the gas-phase dissociative ionization e⁻ + TeMeBr → TeMe⁺ + Br + 2 e⁻ was studied in PBE0-D3(BJ)//ωB97X-D3(BJ) (remark: not checked against measurements), where its thermochemical threshold at 0 K equals 10.54 eV.
Mg on In's site with added H near the interface of amorphous HfO2 on amorphous In3GaZn2O8 (3.2 Å into the amorphous In3GaZn2O8 from interface 1) was studied in HISS (remark: one site in one model; not checked against measurements), where its energy required to remove the H atom to a free neutral atom at fixed defect charge 0 equals 4.72 eV, its binding energy of H relative to a free H atom (positive if bound), Fermi level at the VBM of amorphous In3GaZn2O8 equals 5.24 eV, its binding energy of H relative to a free H atom (positive if bound), Fermi level at midgap of amorphous In3GaZn2O8 equals 4.24 eV and its binding energy with respect to atomic H (positive = exothermic binding) at EF = EC of amorphous In3GaZn2O8 equals 2.64 eV.
Within PBEsol ΔSCF on r²SCAN+rVV10 geometries, a C atom (in C7H18NSi, which has no bond to the surface; bonded to 3 H and Si; one of 3 alike) of reacted trimethyl(pyrrolidino)silane (turned into C7H18NSi (with H from the slab, with no bond to the surface)) on non-crystalline SiO2 carrying 4.1 OH per nm² of surface (coverage 0.69 per nm²) (remark: not checked against measurements; one small patch, and a learned potential made the glass; the surface is metastable, as it has a lower form; other products may be lower) is found to have a core-level C 1s binding-energy shift (relative to C bonded to 3 H and Si in gaseous SiMe3(NC4H8)) of 0.85 eV.
Within r²SCAN+rVV10//rev-vdW-DF2, the reaction AlH(CH3)2F* → AlH(CH3)F* + CH3* on Al-terminated RuAl(100) (remark: this method puts whole depositions too far uphill) is found to have a ΔE of reaction with adsorbates at infinite separation of 0.15 eV.